Simulation summary

SiO<sub>2</sub>/4H-SiC(11-20) interface, C atom (bonded to 1 C at 1.57 Å and 3 Si at 1.91 to 1.96 Å; 1.7 Å from the defect's centre; 5.2 Å into the 4H-SiC from the interface) at a Si vacancy (charge +1; spin moment 1 μB; 5.3 Å into the 4H-SiC from the interface) in a stack
functional: PBEsol ΔSCF on HSE06 geometries
remark: atoms' shifts narrowly missed their lab check; one small model of the interface; atoms move off their sites
initial-state component of the C 1s binding-energy shift, referenced to the average peak position inside pristine 4H-SiC: 1.09 eV
C 1s binding energy shift due to final-state effects, relative to the average inside the 4H-SiC with the defect absent: -0.07 eV